## MnMgRb₂Br₆ (space group #166)
r2SCAN+U+rVV10 results
magnetic moment per atom: 0.00 μB per atom

## CePu2O4 (space group Fd-3m)
r2SCAN+U results
magnetic moment per atom: 1.71 μB per atom

## Na₄NpO₄(OH)₃·2H₂O (space group #2)
r²SCAN results
magnetic moment per atom: 0.00 μB per atom

## PuGdBr₆ (space group #5)
r2SCAN+rVV10 results
magnetic moment per atom: 0.25 μB per atom

## Pt₆UY (space group #123)
r²SCAN results
magnetic moment per atom: 0.20 μB per atom

## Au₂FeCuO₆ (space group #15)
r2SCAN+U results
magnetic moment per atom: 0.00 μB per atom

## Zr3MnGa3Ge2 (space group P-62m)
r²SCAN results
magnetic moment per atom: 0.00 μB per atom

## ZnFe₃Nb₂ (space group #194)
r²SCAN results
magnetic moment per atom: 0.00 μB per atom